Calculated properties

| formula | system | functional | remark | Hf 4f7/2 chemical shift referenced to the substrate's own Hf 4f7/2 line [eV] | Hf 4f7/2 XPS shift due to initial-state effects, measured from the substrate's own peak [eV] | final-state contribution to the Hf 4f7/2 core-level shift relative to the substrate peak [eV] |
|---|---|---|---|---|---|---|
| bare monoclinic HfO2(001) | surface Hf atom (bonded to 5 O, and to O and C of the adsorbate; 0.8 Å below the adsorbate-free surface's top heavy atom) beside intact adsorbed CO2, coverage 0.95 per nm² | r2SCAN ΔSCF on r2SCAN+rVV10 geometries | its lab check passed, but had no case like this; the surface is metastable, as it has a lower form; less sure for a transition metal in a compound | 0.35 | 0.11 | 0.24 |